SnTcHf [#139] was studied in DFT-r2SCAN, where its occupation n_5d per Hf atom equals 2.9, its EF-referenced center of mass of the occupied Hf 5d partial DOS equals -2.54 eV, its occupation n_4d per Tc atom equals 6.2, its EF-referenced center of mass of the occupied Tc 4d partial DOS equals -2.36 eV, its occupation n_5s per Sn atom equals 1.4 and its EF-referenced center of mass of the occupied Sn 5s partial DOS equals -8.03 eV. Al4RhCoY2 [#38] was studied in DFT-r2SCAN, where its average Y Bader charge equals 1.62 e, its average Co Bader charge equals -3.33 e, its average Rh Bader charge equals -3.60 e and its average Al Bader charge equals 0.92 e. C8H18ClLiN2O4 [#43] was studied in r²SCAN+rVV10, where its occupation n_2p per C atom equals 2.7, its band center ε_2p − E_VBM of occupied C states equals -5.19 eV, its occupation n_2p per O atom equals 4.8, its band center ε_2p − E_VBM of occupied O states equals -3.03 eV, its occupation n_2p per N atom equals 3.0 and its band center ε_2p − E_VBM of occupied N states equals -6.55 eV. Within r²SCAN+rVV10, AuKI6 [#2] is found to have a distance to the convex hull of 10 meV per atom, a cohesive energy of 2.13 eV atom⁻¹, a density of 5.10 g/cc and a formation energy with SOC of -0.444 eV atom⁻¹. Bi4Mg5Ba [#164] was studied in r²SCAN+rVV10, where its average Bader volume per Ba atom equals 29.8 Å³, its average Bader volume per Mg atom equals 8.4 Å³ and its average Bader volume per Bi atom equals 58.7 Å³. Ca2MoN3 [P-1] was studied in DFT-r2SCAN, where its electron DOS effective mass equals 1.6 mₑ, its effective density of states at the conduction band edge at 300 K equals 5.1e+19 per cm³, its energy separation between the two lowest conduction bands equals 0.57 eV, its hole mass equals 2.0 mₑ, its density of states effective mass of holes equals 3.1 mₑ and its hole effective density of states (Nv) at 300 K equals 1.4e+20 per cm³. Within r²SCAN+SOC, BiMg2BaSb [#156] is found to have a valence-band spin-splitting energy of 0.00 meV, an energy separation of the spin-split conduction bands of 5 meV and a spin-splitting strength α in the conduction band of 0.38 eV Å. Within r²SCAN+rVV10, C13H8BrI2NO [#2] is found to have an electron DOS effective mass of 7.9 mₑ, an effective density of states at the conduction band edge at 300 K of 5.5e+20 per cm³, an energy separation between the two lowest conduction bands of 0.24 eV, a hole mass of 2.9 mₑ, a density of states effective mass of holes of 4.7 mₑ and a hole effective density of states (Nv) at 300 K of 2.6e+20 per cm³. Within DFT-r2SCAN, Ga2ZnMg6 [#12] is found to have a stiffness coefficient c46 of -0.3 GPa. VInCs2Br6 [#225] was studied in r²SCAN+U+rVV10, where its Vzz at the Cs nucleus equals 0.34 ×10²¹ V/m², its ηQ(Cs) equals 0.05, its Cs quadrupolar coupling constant CQ (absolute value) equals 0.028 MHz, its frequency of the uppermost Cs NQR line equals 0.006 MHz, its Vzz at the In nucleus equals -0.07 ×10²¹ V/m² and its ηQ(In) equals 0.69. Within r²SCAN+rVV10, RbCu2ThCl8 [P-1] is found to have an average electron effective mass of 20.00 mₑ. LaPd2Al9 [I41/amd] was studied in DFT-r2SCAN, where its ε2^inter(0.5 eV) equals 147, its ε2^inter(0.75 eV) equals 87, its ε2^inter(1 eV) equals 64, its ε2^inter(1.25 eV) equals 45, its ε2^inter(1.5 eV) equals 35 and its ε2^inter(2 eV) equals 24. Ir2Sc3 [#164] was studied in DFT-r2SCAN, where its average interband dielectric loss factor ε″ over the 800–2500 nm band equals 22. Zn9Ir2Y3 [#71] was studied in DFT-r2SCAN, where its mean atomic volume equals 17.2 Å^3/atom. InPtMgCa [#38] was studied in DFT-r2SCAN, where its occupation n_5d per Pt atom equals 9.3, its EF-referenced center of mass of the occupied Pt 5d partial DOS equals -3.26 eV, its occupation n_5s per In atom equals 1.5, its EF-referenced center of mass of the occupied In 5s partial DOS equals -5.61 eV, its occupation n_5p per In atom equals 2.8 and its EF-referenced center of mass of the occupied In 5p partial DOS equals -2.47 eV. Sn3IrY [#107] was studied in DFT-r2SCAN, where its unscreened Drude plasma energy equals 3.19 eV, its lowest unscreened intraband plasma energy over electric-field directions equals 3.13 eV, its lowest plasmon energy ħω_pl equals 14.43 eV, its solar absorptivity of the opaque material equals 42 %, its visible transmittance T_vis at a film thickness of 10 nm equals 19 % and its energy width ΔE of the hyperbolic window equals 0.00 eV. Si6O7Cl10 [P21/m] was studied in r²SCAN+rVV10 shifted to the HSE06 gap, where its direct absorption onset at α = 1 μm⁻¹ equals 7.61 eV, its calculated absorption edge offset above Eg equals 0.54 eV, its direct absorption onset at α = 10 μm⁻¹ equals 8.44 eV, its α at 589 nm (direct transitions only) equals 0.00 per μm and its photovoltaic efficiency limit of a 0.5 μm film from direct optical transitions equals 0.0 %. Within DFT-r2SCAN, Cr2Ag2O7 [#2] is found to have a stiffness coefficient c45 of 0.7 GPa, a stiffness coefficient c46 of -0.4 GPa and a stiffness coefficient c56 of 2.6 GPa. Within DFT-r2SCAN, Au3AgLa2Si4 [#115] is found to have a Re(ε) at 633 nm of 4.2 and an ε″(633 nm) of 19. ScCuBaTe2Se [#63] was studied in r²SCAN+rVV10 shifted to the HSE06 gap, where its calculated absorption edge offset above Eg equals 0.52 eV, its direct absorption onset at α = 10 μm⁻¹ equals 2.49 eV, its α at 589 nm (direct transitions only) equals 4.6 per μm and its photovoltaic efficiency limit of a 0.5 μm film from direct optical transitions equals 17.6 %. Within DFT-r2SCAN, Ca3SeO6 [#14] is found to have a bulk modulus B0 of 134 GPa. Within DFT-r2SCAN, Mg7Cu17O24 [#25] is found to have a band gap pressure coefficient of -14.5 meV/GPa, a calculated volume deformation potential of the band gap aV of 1.45 eV, a normalized volume derivative of the magnetic moment, (V/M)(dM/dV) of 0.08 and a bulk modulus (K) of 99.7 GPa. Within DFT-r2SCAN, Zn15Cu2Hf2 [#166] is found to have a ρλ along the worst axis of 18.7 ×10⁻¹⁶ Ω m². MoW3V4 [#47] was studied in DFT-r2SCAN, where its calculated E_gap with SO coupling equals 0.00 eV.